Simulation summary

Ca5Pt2Bi (space group I4/mcm, tetragonal); r²SCAN; imaginary dielectric function ε2 (interband only) at 3 eV 9.0; imaginary dielectric function ε2 (interband only) at 5 eV 5.8
LaRh2Al9 (space group P6/mmm); r²SCAN; imaginary dielectric function ε2 (interband only) at 0.5 eV 44; imaginary dielectric function ε2 (interband only) at 0.75 eV 23; imaginary dielectric function ε2 (interband only) at 1 eV 23; imaginary dielectric function ε2 (interband only) at 1.25 eV 28; imaginary dielectric function ε2 (interband only) at 1.5 eV 40; imaginary dielectric function ε2 (interband only) at 2 eV 36
La2Rh5GaB2 (space group P4/mbm, tetragonal); r²SCAN; imaginary dielectric function ε2 (interband only) at 3 eV 15; imaginary dielectric function ε2 (interband only) at 5 eV 13
Sb5Se (space group Imm2); r²SCAN+rVV10; imaginary dielectric function ε2 (interband only) at 0.5 eV 101; imaginary dielectric function ε2 (interband only) at 0.75 eV 60; imaginary dielectric function ε2 (interband only) at 1 eV 74; imaginary dielectric function ε2 (interband only) at 1.25 eV 75; imaginary dielectric function ε2 (interband only) at 1.5 eV 51; imaginary dielectric function ε2 (interband only) at 2 eV 24
WRhB (space group Cmcm, orthorhombic); r²SCAN; imaginary dielectric function ε2 (interband only) at 0.5 eV 61; imaginary dielectric function ε2 (interband only) at 0.75 eV 67; imaginary dielectric function ε2 (interband only) at 1 eV 63; imaginary dielectric function ε2 (interband only) at 1.25 eV 47; imaginary dielectric function ε2 (interband only) at 1.5 eV 42; imaginary dielectric function ε2 (interband only) at 2 eV 28
Mg2Ni2Ga (space group Immm); r²SCAN; imaginary dielectric function ε2 (interband only) at 0.5 eV 50; imaginary dielectric function ε2 (interband only) at 0.75 eV 18; imaginary dielectric function ε2 (interband only) at 1 eV 12; imaginary dielectric function ε2 (interband only) at 1.25 eV 13; imaginary dielectric function ε2 (interband only) at 1.5 eV 12; imaginary dielectric function ε2 (interband only) at 2 eV 16
SrMg2In (space group Cmcm, orthorhombic); r²SCAN; imaginary dielectric function ε2 (interband only) at 3 eV 10; imaginary dielectric function ε2 (interband only) at 5 eV 2.4
Pt2RhGe (space group Fmmm, orthorhombic); r²SCAN; imaginary dielectric function ε2 (interband only) at 3 eV 19; imaginary dielectric function ε2 (interband only) at 5 eV 8.3